1. C16H18FN [No. 5]: r2SCAN+rVV10 C 2p orbital occupancy per atom 2.9, carbon 2p band centre (filled states only, valence band top at zero) -4.91 eV, H 1s orbital occupancy per atom 0.7, hydrogen 1s band centre (filled states only, valence band top at zero) -5.56 eV, N 2p orbital occupancy per atom 3.6, nitrogen 2p band centre (filled states only, valence band top at zero) -3.74 eV
2. ordered Ga0.75Al0.25 [No. 139]: r2SCAN meta-GGA Fermi-level DOS projected onto Ga 4s orbitals (per eV per Ga atom) 0.11, Fermi-level DOS projected onto Ga 4p orbitals (per eV per Ga atom) 0.23, Fermi-level DOS projected onto Al 3p orbitals (per eV per Al atom) 0.21